Calculations on a dilute Be solute in Zr2AlC MAX phase (P63/mmc) with r2SCAN yield a heat of solution of Be on C's site of 2.32 eV, a heat of solution of Be on C's site at saturation of 2.57 eV and a change of volume by one atom of Be on C's site of 8.6 Å³. Calculations on a dilute Be solute in Zr2Al3C4 (P63/mmc) with r2SCAN yield a heat of solution of Be on C's site of 2.36 eV, a heat of solution of Be on C's site at saturation of 2.58 eV and a change of volume by one atom of Be on C's site of 7.7 Å³. Calculations on the dilute limit of Be doping in rocksalt niobium carbide with r2SCAN yield a heat of solution of Be on C's site of 1.68 eV, a heat of solution of Be on C's site at saturation of 2.12 eV and a change of volume by one atom of Be on C's site of 4.0 Å³.